With DFT-HSE06, we obtain for Ca2Rh2Ag (Immm) a heat of formation of -0.34 eV per atom.
With DFT (LDA), we obtain for ordered AlP0.8As0.2 (I-4m2) a harmonic average of the effective mass of holes over crystal directions of 0.341 m0.
Calculations on K3Lu3Se2S4 (C2/m) with optB88-vdW (remark: doubtful) yield an electron effective mass of 0.57 m0.
With DFT-HSE06, we obtain for Sc2Se2Te (Immm) a calculated min. direct gap of 2.106 eV, a harmonic average of the effective mass of holes over crystal directions of 0.249 m0, a VRH shear modulus G of 29.96 GPa, a VRH Young's modulus of 73.95 GPa, a VRH Poisson's ratio of 0.234 and a vL (polycrystal) of 4.321 km/s.
With DFT (LDA), we obtain for MgY2Cu (P4/mmm) a heat of formation of -0.12 eV per atom.
With DFT-PBEsol, we obtain for wurtzite cadmium selenide (-1.5% biaxial strain in the (0001) plane) (remark: without LO-TO splitting) a highest phonon wavenumber at q = 0 (without LO–TO splitting) of 189 cm⁻¹.
With DFT-r2SCAN, we obtain for Mn2PtGe (P4/mmm) an average volume per atom of 14.9 A^3/atom.
With RS-DDH+SOC, we obtain for In3AlP2As2 (P3m1) (-4.5% uniaxial strain along [1-100]) a calculated min. direct gap of 0.775 eV.